Calculated properties

B3LYP-D4/C-PCM predicts that the aqueous Si(SiH3)2F-SiH3 + H2O reaction assisted by H3PO4 (Si–Si cleavage in a cluster model of silicon) (with 3 extra explicit water molecules and 1 M etchant, via an associative route) (remark: this method missed its lab check) has a Gibbs free energy increase at 25 °C between the two points that define the ωB97M-V barrier of 127.1 kJ/mol.
B3LYP-D4/C-PCM predicts that the Si-C hydrolysis step in acidic wet etching of low-k OSG (modeled by the Si(CH3)(OH)2-CH3 cluster) with aqueous H3O⁺ (1 M etchant, +3 explicit H2O, dissociative route) (remark: this method missed its lab check; probably too high, as the hydronium must stay beside the bond) has a Gibbs free energy increase at 25 °C between the two points that define the ωB97M-V barrier of 157.9 kJ/mol.
B3LYP-D4/C-PCM predicts that the breaking of the Ga-N bond in [Ga(OH)3-NH2]⁻ (a model cluster for GaN under alkaline conditions) by H3PO4 in aqueous solution (3 extra explicit H2O, [etchant] = 1 M, incoming ligand coordinates to the metal first) (remark: this method missed its lab check; the metal has fewer neighbors than in many solids, so may react far more easily than its film; the metal may hold too few waters; ωB97M-V's barriers on metals are below measured ones) has a Gibbs free energy increase at 25 °C between the two points that define the ωB97M-V barrier of 38.1 kJ/mol.
B3LYP-D4/C-PCM predicts that the aqueous cleavage of the Sc-O bond of Sc(OH)2(H2O)-OSi(OH)3 (a cluster model of a silicate of Sc) by acid hydrolysis with H3O⁺ (microsolvated by 3 additional H2O, c(etchant) = 1 mol/L, bond hydrolysis) (remark: this method missed its lab check; the metal has fewer neighbors than in many solids, so may react far more easily than its film; the metal may hold too few waters; ωB97M-V's barriers on metals are below measured ones; forms with a further bridge, which can be much lower, were left out) has a Gibbs free energy increase at 25 °C between the two points that define the ωB97M-V barrier of 52.3 kJ/mol.
B3LYP-D4/C-PCM predicts that the aqueous cleavage of the Si-F bond of Si(OH)3-F by acid hydrolysis with H3O⁺ (4 further explicit waters, etchant at 1 mol/L, associative path) (remark: this method missed its lab check; probably too high, as the hydronium must stay beside the bond) has a Gibbs free energy increase at 25 °C between the two points that define the ωB97M-V barrier of 84.3 kJ/mol.
B3LYP-D4/C-PCM predicts that the cleavage of the Si–N bond by aqueous F⁻ in the SiF3-N(CH3)SiH3 cluster model of SiCN (with 3 extra explicit water molecules and 1 M etchant, via an associative route) (remark: this method missed its lab check; ωB97M-V's Si-N barriers are far below those from measured etch rates) has a Gibbs free energy increase at 25 °C between the two points that define the ωB97M-V barrier of 39.4 kJ/mol.
B3LYP-D4/C-PCM predicts that the cleavage of the Si–Ge bond by aqueous F⁻ in the Si(SiH3)2(OH)-GeH3 cluster model of SiGe (with 3 extra explicit water molecules and 1 M etchant, via an associative route) (remark: this method missed its lab check; a lower path may exist; ωB97M-V's barriers for Ge and SiGe are far above those from measured etch rates) has a Gibbs free energy increase at 25 °C between the two points that define the ωB97M-V barrier of 59.4 kJ/mol.
B3LYP-D4/C-PCM gives Hf-O bond breaking by acid hydrolysis (H3O⁺, aqueous) in the Hf(OH)3-OHf(OH)3 cluster model of HfO2 (microsolvated by 4 additional H2O, c(etchant) = 1 mol/L, bond hydrolysis) (remark: this method missed its lab check; the metal has fewer neighbors than in many solids, so may react far more easily than its film; the metal may hold too few waters; ωB97M-V's barriers on metals are below measured ones; forms with a further bridge, which can be much lower, were left out) a Gibbs free energy increase at 25 °C between the two points that define the ωB97M-V barrier of 50.2 kJ/mol.
B3LYP-D4/C-PCM gives the aqueous reaction in which HF breaks the Ge-Ge bond of the Ge model cluster GeH2(GeH3)-GeH3 (no extra explicit waters, [etchant] = 1 mol/L, direct path with no adduct formed) (remark: this method missed its lab check; ωB97M-V's barriers for Ge and SiGe are far above those from measured etch rates) a Gibbs free energy increase at 25 °C between the two points that define the ωB97M-V barrier of 181.7 kJ/mol.
B3LYP-D4/C-PCM gives F⁻-induced Si–O bond scission in Si(CH3)(OH)2–OSiH3 (low-k SiCOH cluster model) in aqueous solution (with 6 extra explicit water molecules and 1 M etchant, via an associative route) (remark: this method missed its lab check) a Gibbs free energy increase at 25 °C between the two points that define the ωB97M-V barrier of 66.9 kJ/mol.
B3LYP-D4/C-PCM predicts that H3PO4-induced splitting of Hf(OH)2F-OHf(OH)3 (HfO2 model cluster) at its Hf–O bond under aqueous conditions (3 extra explicit H2O, [etchant] = 1 M, incoming ligand coordinates to the metal first) (remark: this method missed its lab check; the metal has fewer neighbors than in many solids, so may react far more easily than its film; the metal may hold too few waters; ωB97M-V's barriers on metals are below measured ones; forms with a further bridge, which can be much lower, were left out) has a Gibbs free energy increase at 25 °C between the two points that define the ωB97M-V barrier of 36.3 kJ/mol.
B3LYP-D4/C-PCM predicts that the aqueous oxidation of the Ge-Ge bond of GeH2(OH)-GeH3 (a cluster model of germanium) by H2O2 with F⁻ (3 further explicit waters, etchant at 1 mol/L, its parts already together, one-step oxidation) (remark: this method missed its lab check; ωB97M-V's barriers for Ge and SiGe are far above those from measured etch rates) has a Gibbs free energy increase at 25 °C between the two points that define the ωB97M-V barrier of 118.8 kJ/mol.
B3LYP-D4/C-PCM gives scission of the silicon–oxygen bond of Si(OH)3-OB(OH)2, a cluster model of borosilicate glass, by HF plus HCl in water (with 3 extra water molecules treated explicitly, 1 mol L⁻¹ preassembled etchant, via an associative pathway) (remark: this method missed its lab check) a Gibbs free energy increase at 25 °C between the two points that define the ωB97M-V barrier of 53.4 kJ/mol.
B3LYP-D4/C-PCM gives HF-induced splitting of Si(GeH3)(OH)F-GeH3 (SiGe model cluster) at its Si–Ge bond under aqueous conditions (with 3 extra explicit water molecules and 1 M etchant, via an associative route) (remark: this method missed its lab check; ωB97M-V's barriers for Ge and SiGe are far above those from measured etch rates) a Gibbs free energy increase at 25 °C between the two points that define the ωB97M-V barrier of 74.5 kJ/mol.
B3LYP-D4/C-PCM gives the wet-etch step in which aqueous HF cleaves the Si-H bond on silicon (modeled as the cluster SiH(SiH3)2-H) (with 4 extra explicit water molecules and 1 M etchant, via an associative route) (remark: this method missed its lab check) a Gibbs free energy increase at 25 °C between the two points that define the ωB97M-V barrier of 101.7 kJ/mol.
B3LYP-D4/C-PCM gives the aqueous-phase germanium–silicon bond oxidation of GeH(SiH3)2-SiH3 (a model cluster for SiGe) with H2O2 as the oxidant and F⁻ present (1 mol dm⁻³ preassociated etchant, 3 further water molecules treated explicitly, oxidation in more than one elementary step) (remark: this method missed its lab check; ωB97M-V's barriers for Ge and SiGe are far above those from measured etch rates) a Gibbs free energy increase at 25 °C between the two points that define the ωB97M-V barrier of 99.7 kJ/mol.